Nb₄P₂S₂₁ (space group C2, monoclinic) by r2SCAN+rVV10 -> incompressibility 20 GPa
K₃PaF₈ (space group I4/mmm, tetragonal) by r²SCAN -> incompressibility 37 GPa
CdInPS (space group R3m, rhombohedral) by r2SCAN+rVV10 -> incompressibility 66 GPa
La4AsPSe2 (space group P2/m) by r2SCAN+rVV10 -> incompressibility 75 GPa
YSc₂MgAu₄ (space group R3̄m, rhombohedral) by r²SCAN -> incompressibility 95 GPa
Ba₄AgAu₃ (space group Pm, monoclinic) by r²SCAN -> incompressibility 31 GPa
Ba2SrCa (space group F-43m) by r²SCAN -> incompressibility 11 GPa
C₈H₈BF₂LiN₂O₄ (space group P2₁/m, monoclinic) by r2SCAN+rVV10 -> incompressibility 16 GPa